Calculated properties

OH-terminated α-cristobalite SiO2(101) with 4.9 single Si-OH groups per nm², band of the bend of CH bonded to two C and Hf (mixed with the C-C stretch of CH bonded to two C and Hf; the 4th highest in wavenumber of 6 such; 4 modes per cell) at the reacting site before the step O-Hf(C5H5)2Cl* + H2O → O-Hf(C5H5)2(OH)* + HCl (earlier: HfCp2Cl2 binds at O-H and loses Cl as HCl), 1.6 nm² cell
functional: DFT-PBEsol
remark: not checked against measurements
absolute IR intensity A per cell (E-field perpendicular to the surface): 5.9 km/mol